First-principles data

## wurtzite MnTe
HSE06 results
remark: not the ground state
magnetic moment: 2.50 μ_B/atom

## Pt<sub>2</sub>Te (P6<sub>3</sub>/mmc)
PET-OMat-S (machine-learned potential) results
volume: 19.9 Å^3/atom

## SrCaSn (F-43m)
LDA results
formation energy from the elements: -0.65 eV atom⁻¹

## WVSi2 (P-6m2)
PBEsol results
DOS within ~0.2 eV of E<sub>F</sub>: 0.604 states/eV per atom
Fermi velocity averaged over the Fermi surface: 3.705 10⁵ m/s
Hill shear modulus: 62.26 GPa
Young's modulus (Voigt–Reuss–Hill average): 169.5 GPa
elastic stiffness c11: 217.0 GPa
elastic stiffness c12: 174.7 GPa

## Al<sub>3</sub>As<sub>2</sub>P (P6<sub>3</sub>mc), under uniaxial strain of -3% in the [1-100] direction, other dimensions fixed
GFN1-xTB (tight binding) results
strain energy E<sub>s</sub>: 7.110 meV per atom
uniaxial stress (+ tensile, − compressive): -3.588 GPa

## Al<sub>2</sub>As<sub>3</sub>In<sub>2</sub>P (R3m)
HSE06 results
calculated direct band gap: 1.271 eV

## AuClRb<sub>2</sub> (P4/mmm)
PBEsol results
remark: doubtful
electron effective mass m*: 0.35 mₑ

## AlBGaP<sub>3</sub> (P3m1), -0.75% (0001) biaxial strain
evGW0@r²SCAN results
calculated direct band gap: 2.198 eV

## V3CoIr2 (C2/m)
HSE06 results
calculated VBM–CBM gap: 0.00 eV

## AgAu<sub>2</sub>Mg<sub>2</sub>ZnZr<sub>2</sub> (P-4m2)
HSEsol results
DOS within ~0.2 eV of E<sub>F</sub>: 0.224 states/eV per atom

## C<sub>5</sub>Nb<sub>2</sub>RuW<sub>2</sub> (P3m1)
PET-OMat-S (machine-learned potential) results
remark: without LO-TO splitting
highest Γ-point phonon frequency: 715 1/cm

## FeV<sub>2</sub> (P-3m1)
MACE-MPA-0 (machine-learned potential) results
lowest optical-branch frequency at the BZ center (negative for an imaginary mode): 189.2 1/cm